DFT results

According to r2SCAN with HSE06 band edges, Li at an interstitial site in AgPO3 (silver metaphosphate) in P2_1/c, no. 14 (remark: further charges may be stable) has a (1+/0) donor level above the valence band of 3.14 eV and a (1+/0) donor level below the conduction band of 0.68 eV. At the HSE06 level, substitutional Mg on the Dy site in Dy2ZnS4 in Pnma, no. 62 (site 4a: 0 0 0) (remark: 4f levels left out) shows a (3+/1-) transition level above the valence band of 0.44 eV and a (3+/1-) transition level below the conduction band of 2.88 eV. At the r²SCAN level, the (110) surface of rock-salt GaTe in Fm-3m (ending in GaTe over GaTe) shows a direction-averaged surface stress (tensile positive) of 1.3 N/m. At the HSE06 level, an As monovacancy in Mg2AsN3 in Cmc2_1, no. 36 (remark: further charges may be stable) shows a (3+/1+) transition level above the valence band of 0.76 eV, a (3+/1+) transition level below the conduction band of 3.34 eV, a (1+/1-) transition level above the valence band of 2.27 eV, a (1+/1-) transition level below the conduction band of 1.83 eV, a (1-/2-) double acceptor level above the valence band of 3.75 eV and a (1-/2-) double acceptor level below the conduction band of 0.35 eV.